H-Si(111) surface with each top Si atom singly terminated, etch step (*Si)Si(OH)3 → *Si(OH) + Si(OH)2(g) (Si(OH)2 leaving), 1.15 nm² cell by RPBE//r2SCAN+rVV10 (remark: r2SCAN+rVV10 missed its lab check on barriers; a lower path may exist; the products lie above the transition state; the saddle covers only part of the step) => activation barrier 1.81 eV, overall barrier (largest rise from any state to a later one, desorption included) 1.81 eV